First-principles data

At the r²SCAN-D4//ωB97X-D3(BJ) level, the gas-phase dissociation BF3(NCMe) → BF2(NCMe) + F (NCMe: acetonitrile) (remark: not checked against measurements) shows a bond dissociation energy (BDE) at 0 K of 5.65 eV. According to r²SCAN-D4//ωB97X-D3(BJ), the AlH2 + NCO dissociation channel of the isolated AlH2(NCO) molecule (remark: not checked against measurements) has a bond dissociation energy (BDE) at 0 K of 5.15 eV. According to r²SCAN-D4//ωB97X-D3(BJ), the gas-phase dissociation 2-C4F8 → CF3CFCCF3 + F (parent molecule: (E)-octafluoro-2-butene) (remark: not checked against measurements) has a bond dissociation energy (BDE) at 0 K of 4.93 eV. At the PBE0-D3(BJ)//ωB97X-D3(BJ) level, the gas-phase dissociation InMe2(NH3) → InMe2 + NH3 (remark: not checked against measurements) shows a bond dissociation energy (BDE) at 0 K of 0.49 eV.